Calculated properties

formula	space group	method	density of electronic states g(E) within roughly 0.4 eV on either side of the Fermi level [states/eV per atom]	spin polarisation near the Fermi level [%]	max. atomic spin moment m_s [Bohr magnetons]
CaRuO3	Pnma	r2SCAN	0.325	-93.68	1.262